{"formula": "Ge4Ni4Y3", "sg": "Immm", "xc": "HSE06 hybrid DFT", "density of states within about 0.4 eV of the Fermi level [states/eV per atom]": 0.357}
{"formula": "CoGe2", "sg": "Cmce", "xc": "DFT (PBEsol)", "density of states within about 0.4 eV of the Fermi level [states/eV per atom]": 0.446}
{"formula": "Sr3HgSb2O9", "sg": "P-3m1", "xc": "DFT-LDA", "density of states within about 0.4 eV of the Fermi level [states/eV per atom]": 0.275}
{"formula": "S5Se2TeZr4", "sg": "P3m1", "xc": "HSE06+D3(BJ)", "remark": "doubtful: the average over energy may be far from the value at the Fermi level itself, and can even change the other way", "density of states within about 0.4 eV of the Fermi level [states/eV per atom]": 0.272}
{"formula": "Al3C2P2V", "sg": "P-3m1", "case": "lattice parameters set to Ti3VC2P2 values", "xc": "DFT (PBEsol)", "density of states within about 0.4 eV of the Fermi level [states/eV per atom]": 0.351}
{"formula": "Fe6NiPtN2", "sg": "I4/mmm", "xc": "r2SCAN meta-GGA", "density of states within about 0.4 eV of the Fermi level [states/eV per atom]": 0.724, "spin polarisation near the Fermi level [%]": -76.64, "largest spin moment on one atom [μB]": 2.807}
{"formula": "B4C2Cu3RhY2", "sg": "C222", "xc": "TM", "density of states within about 0.4 eV of the Fermi level [states/eV per atom]": 0.379}
{"formula": "GeN2Ti4", "sg": "Cmcm", "xc": "DFT (PBEsol)", "density of states within about 0.4 eV of the Fermi level [states/eV per atom]": 0.489}
{"formula": "Au2Ba3P4Zn2", "sg": "P-3m1", "case": "ε_biax = -2% in the (0001) plane", "xc": "optB88-vdW", "density of states within about 0.4 eV of the Fermi level [states/eV per atom]": 0.181}
{"formula": "S2Se5TeZr4", "sg": "P3m1", "case": "ε_biax = -1.5% in the (0001) plane", "xc": "rSCAN", "density of states within about 0.4 eV of the Fermi level [states/eV per atom]": 0.186}
{"formula": "AsMn2PPt10", "sg": "I4/mmm", "case": "ISPIN = 1", "xc": "rMS-RPBEl", "density of states within about 0.4 eV of the Fermi level [states/eV per atom]": 1.087}
{"formula": "CoFeHf8Zn2", "sg": "I4/mmm", "xc": "HSE06 hybrid DFT", "density of states within about 0.4 eV of the Fermi level [states/eV per atom]": 0.538, "spin polarisation near the Fermi level [%]": -10.40, "largest spin moment on one atom [μB]": 1.825}
{"formula": "AlFe3Pt12", "sg": "P4/mmm", "xc": "OFR2", "remark": "not the ground state", "density of states within about 0.4 eV of the Fermi level [states/eV per atom]": 0.889, "spin polarisation near the Fermi level [%]": -23.96, "largest spin moment on one atom [μB]": 3.313}
{"formula": "AgCsNpS3", "sg": "Cmcm", "case": "ε_biax = +3.6% in the (001) plane", "xc": "DFT (PBEsol)", "density of states within about 0.4 eV of the Fermi level [states/eV per atom]": 1.002, "spin polarisation near the Fermi level [%]": 100, "largest spin moment on one atom [μB]": 2.993, "energy relative to the unstrained cell [meV/atom]": 14.69, "mean in-plane stress, positive in tension [GPa]": 2.322}
{"formula": "Fe15Mn", "sg": "Pm-3m", "xc": "AM05", "density of states within about 0.4 eV of the Fermi level [states/eV per atom]": 1.009, "spin polarisation near the Fermi level [%]": 37.34, "largest spin moment on one atom [μB]": 2.375}
{"formula": "Co4GeSiY2", "sg": "Amm2", "case": "AFM, alternating (100) planes", "xc": "DFT (PBEsol)", "density of states within about 0.4 eV of the Fermi level [states/eV per atom]": 0.738, "spin polarisation near the Fermi level [%]": -8.97, "largest spin moment on one atom [μB]": 0.295, "energy relative to the ferromagnetic start [meV per Co atom]": 0.02}